r2SCAN-D4//PBE0-D3(BJ) gives the gas-phase reaction OsCp2 + HF → OsCpF + CpH (remark: not checked against measurements; the saddle lies below the separated products; the barrier from the reactants' complex may be much higher) an activation enthalpy at 298 K (one step, from separated reactants) of 159.1 kJ/mol.